DFT results

formula  space group  theory  result
Sc₂ZrPt₂  #127  r2SCAN meta-GGA  imaginary part of the dielectric constant due to interband transitions at 3 eV 10; imaginary part of the dielectric constant due to interband transitions at 5 eV 8.0
La2AgAu4Si3  P-4m2  r2SCAN meta-GGA  La 5d PDOS at EF (states/eV/La atom) 0.90; La 4f PDOS at EF (states/eV/La atom) 0.11; Ag 4d PDOS at EF (states/eV/Ag atom) 0.058; Au 5d PDOS at EF (states/eV/Au atom) 0.10; Si 3p PDOS at EF (states/eV/Si atom) 0.37
NbCo₄Pt  #216  r2SCAN meta-GGA  Nb magnetic moment -0.51 μB; Co magnetic moment 1.90 μB; Pt magnetic moment 0.10 μB
Ca₃AgAu₃  #44  r2SCAN meta-GGA  electric field gradient Vzz at Ag 8.56 ×10²¹ V/m²; (Vxx − Vyy)/Vzz at the Ag site 0.69
MoO₃  #63  r2SCAN+rVV10  average Bader volume of Mo 9.0 Å^3; average Bader volume of O 13.4 Å^3
HfTa2B6  P6/mmm  r2SCAN meta-GGA  modulus of the tantalum nuclear quadrupole coupling e²Qq/h 861 MHz; highest Ta NQR frequency 184 MHz; electric field gradient Vzz at B -0.13 ×10²¹ V/m²; (Vxx − Vyy)/Vzz at the B site 0.68; modulus of the boron nuclear quadrupole coupling e²Qq/h 0.128 MHz; highest B NQR frequency 0.069 MHz
Sc₆Pb₅  #72  r2SCAN meta-GGA  ρλ product along the least favorable axis 42.9 ×10⁻¹⁶ Ω m²
Sc₂Hf₂Ag  #139  r2SCAN meta-GGA  imaginary part of the dielectric constant due to interband transitions at 0.5 eV 74; imaginary part of the dielectric constant due to interband transitions at 0.75 eV 56; imaginary part of the dielectric constant due to interband transitions at 1 eV 36; imaginary part of the dielectric constant due to interband transitions at 1.25 eV 30; imaginary part of the dielectric constant due to interband transitions at 1.5 eV 25; imaginary part of the dielectric constant due to interband transitions at 2 eV 15